DFT results

At the transition-state theory on r2SCAN+rVV10 (no better than guessing on published processes) level, the initial uptake of bis(ethylcyclopentadienyl)ruthenium after the inhibitor hexamethyldisilazane (100 Pa; a full layer wherever it stays) on adsorbate-free Ru(0001) against non-crystalline Si3N4 with 4.3 NH2 and 4.3 NH per square nanometre (precursor at 10 Pa) (remark: this method missed its lab check on sticking probabilities; first steps on ideal surfaces, not a film's selectivity; one patch of a glass that a learned potential made; the slab has a lower form; this approach missed its lab check on selectivity; uptake on Ru(0001) is rough; uptake on Si3N4 is rough) shows a log10 of the ratio of the uptake rate on Ru(0001) to that on Si3N4 at 150 °C of 19.3, a log10 of the ratio of the uptake rate on Ru(0001) to that on Si3N4 at 250 °C of 15.6 and a log10 of the ratio of the uptake rate on Ru(0001) to that on Si3N4 at 350 °C of 13.1.